Crystal, Space group, Theory, Cohesive energy Ec including the spin-orbit interaction [eV/atom]
Al2W3O12, Pbcn, r²SCAN, 6.35
triclinic Ir1 O9 P3, P-1, r²SCAN, 5.19